formula	space group	functional	bulk modulus [GPa]
hexagonal Fe3 Ru1 Y2	P6<sub>3</sub>/mmc, no. 194	PET-OMat-S (machine-learned potential)	66